{"compound": "monoclinic HfO2", "system": "Ir_Hf defect, charge -2, spin 1/2, about C1 symmetry, nucleus: Ir with 4 O at 1.93 to 2.08 Å and 1 Hf at 2.85 Å, part of the defect and with the most spin", "method": "DFT-HSE06", "remark": "transition-metal guests' couplings missed their lab check; this charge is never the stable one; the orbital term is left out, and may be large; the isotropic part lacks core polarization; in a test radical the isotropic part was over 25% off the all-electron value", "anisotropic ¹⁹³Ir hyperfine constant b (A∥ = a + 2b) [MHz]": -22.6}
{"compound": "4H-SiC", "system": "Ir_Si defect, 4H polytype, charge -2, spin 3/2, on the hexagonal site of Si, about C3v symmetry, nucleus: Ir with 4 C at 2.06 to 2.08 Å, part of the defect and with the most spin", "method": "r2SCAN on HSE06 geometries", "remark": "transition-metal guests' couplings missed their lab check; the orbital term is left out, and may be large; the isotropic part lacks core polarization; in a test radical the isotropic part was over 25% off the all-electron value", "anisotropic ¹⁹³Ir hyperfine constant b (A∥ = a + 2b) [MHz]": -0.69}